Computed values

| compound | symmetry | case | method | remark | result |
|---|---|---|---|---|---|
| Lu0.25Tb0.75VO4 | I41/amd | random alloy | hybrid DFT (HSE06) | 4f levels left out | energy of the lowest conduction band near the k-point (0, 0, 0.2) above the valence-band top 4.65 eV |
| BiV0.75As0.25O4 | I4_1/a | substitutionally disordered alloy | hybrid DFT (HSE06) | - | energy of the lowest conduction band near the k-point (0.5, 0.07, 0.14) above the valence-band top 3.52 eV; energy of the lowest conduction band near the k-point (0.58, 0.16, 0) above the valence-band top 3.55 eV; energy of the lowest conduction band near the k-point (0.4, 0.02, 0) above the valence-band top 3.59 eV; energy of the lowest conduction band near the k-point (0.39, 0.02, 0) above the valence-band top 3.61 eV |
| Cu2.25Ag0.75PSe4 | Pmn2_1 | substitutionally disordered alloy | hybrid DFT (HSE06) | - | energy of the lowest conduction band near the k-point (0, 0, 0.37) above the valence-band top 1.27 eV |
| Ga0.35Sc0.65TaO4 | P2/c | substitutionally disordered alloy | hybrid DFT (HSE06) | - | energy of the lowest conduction band near the k-point (0.37, 0, −0.1) above the valence-band top 6.11 eV |
| Ca4Bi1.467As0.533O | I4/mmm | substitutionally disordered alloy | hybrid DFT (HSE06) | - | energy of the lowest conduction band near the k-point (0, 0, 0.48) above the valence-band top 1.71 eV |
| Cu0.875Ag0.125AlS2 | I-42d | random alloy | hybrid DFT (HSE06) | - | band gap to the lowest conduction band at (0, 0, 1) on the Brillouin zone boundary 3.38 eV |
| Cu2ZnGeS2Se2 | I-42m | random alloy | hybrid DFT (HSE06) | - | band gap to the lowest conduction band at (0.5, 0.5, 0) on the Brillouin zone boundary 1.41 eV |
| AlGaP (Al content 89.2%) | F-43m | substitutionally disordered alloy | hybrid DFT (HSE06) | - | energy of the lowest conduction band near the k-point (0.85, 0, 0) above the valence-band top 2.42 eV |
| As2Te1.889Se1.111 | C2/m | random alloy | hybrid DFT (HSE06) | - | energy of the lowest conduction band near the k-point (0.62, 0, −0.49) above the valence-band top 0.84 eV; energy of the lowest conduction band near the k-point (0.03, 0, 0.31) above the valence-band top 0.85 eV; energy of the lowest conduction band near the k-point (0.26, 0, −0.47) above the valence-band top 0.91 eV; band gap to the lowest conduction band at (1, 0, 0) on the Brillouin zone boundary 0.99 eV |
| Zr(S0.936O0.064)2 | P-3m1 | substitutionally disordered alloy | hybrid DFT (HSE06) | - | Ec(M) − E_VBM 1.97 eV; energy of the lowest conduction band near the k-point (0, 0.35, 0.33) above the valence-band top 2.00 eV |
| ZnSnAs0.5P1.5 | I-42d | random alloy | hybrid DFT (HSE06) | - | band gap to the lowest conduction band at (0.5, 0.5, 0) on the Brillouin zone boundary 1.74 eV |
| Li0.25Ag0.75TaO3 | R3c | substitutionally disordered alloy | hybrid DFT (HSE06) | - | Eg to the CB edge at Γ 3.87 eV; energy of the lowest conduction band near the k-point (0.01, 0.03, 0.47) above the valence-band top 4.11 eV |